Within PBEsol + Landauer transport, Ag at the Σ11 (332)[1-10] symmetric tilt grain boundary in fcc Cu (substitutional at Cu site, 0.83 solute atoms/nm²) (remark: the same calculation in r2SCAN missed its lab check on pure metals' clean boundaries; may not be converged) is found to have an impurity-induced excess boundary resistance (resistance × area) of 0.003 fΩ m², a resistance-area product of 0.185 fΩ m², a mean electron reflection probability of 17.2 % and a Landauer conductance per unit cross-sectional area of 0.9294 ×10¹⁵ S/m².
Within PBEsol + Landauer transport, Ti at the Σ19 (116)[1-10] symmetric tilt grain boundary in bcc Mo (substituting for Mo, 3.27 solute atoms per nm²) (remark: the same calculation in r2SCAN missed its lab check on pure metals' clean boundaries; may not be converged) is found to have an impurity-induced excess boundary resistance (resistance × area) of -0.111 fΩ m², a resistance-area product of 0.709 fΩ m², a mean electron reflection probability of 47.5 % and a Landauer conductance per unit cross-sectional area of 0.6698 ×10¹⁵ S/m².